Simulation summary

With r2SCAN, we obtain for a (010)-oriented Cd₃O₂S surface (space group Cc, No. 9) (17.0 Å thick film) a surface formation energy of 0.62 J/m2.

Calculations on an Al substitutional on Ge (AlGe) (site 3 of 3) in Sr₂PtCu₃Ge₄ (space group C222, No. 21) (on 1 of 12 sublattice sites) with r2SCAN yield a substitutional energy of 0.08 eV.

Calculations on the (11-20) surface of SrLaPd2As2 (space group P-3m1) (8.6 Å film) with mTASK yield a vacuum work function of 3.33 eV.

Calculations on TiNbMo₂Al₁₂ (space group I4/mmm, No. 139) with revTPSS yield a density of states N(E) averaged over approximately E_F ± 0.4 eV of 0.375 states/eV per atom.

Calculations on Au₃Ag₁₂Cu (space group P4/mmm, No. 123) with r2SCAN+SOC (remark: doubtful) yield a density of states N(E) averaged over approximately E_F ± 0.4 eV of 0.281 states/eV per atom.

With r2SCAN, we obtain for a thin (100)-oriented layer of HfNbAg (roughly 8 Å in thickness, outermost Ag sites occupied by Li) a vacuum work function of 3.28 eV.

Calculations on SnSi2N4 (space group Pm) with MACE-MPA-0 (machine-learned potential) yield a Debye temperature from elastic constants of 556.3 K.

Calculations on Zr₂PdAl₂ (space group P4/mbm, No. 127) with PBEsol (remark: without LO-TO splitting) yield a highest optical phonon frequency at Γ of 393 cm^-1.

Calculations on the (001) surface of Np2Se5 (space group P42/nmc) (10.3 Å film) with PBEsol (remark: doubtful: the k-mesh, or the interpolation on it, may be too coarse) yield a net magnetization of 0.95 μB/atom.

With r2SCAN, we obtain for a thin (100)-oriented layer of MnGe₄Se₅ (with a thickness of about 9 Å) an E_vac − E_CBM of 3.46 eV.

Calculations on Hf substituting for Ti in TiV5 (space group C2/m) (1 in 4) with PBEsol yield a substitutional energy of 0.44 eV.

Calculations on a (001)-oriented Ti₂Ga surface (space group Cmcm, No. 63) (6.8 Å thick film) with r2SCAN+SOC yield a calculated bandgap energy of 0.00 eV.